According to r²SCAN, a (010) slab of Zr2NbCN2 (Imm2) (t_film = 9.1 Å) has a surface energy of 1.55 J/m2.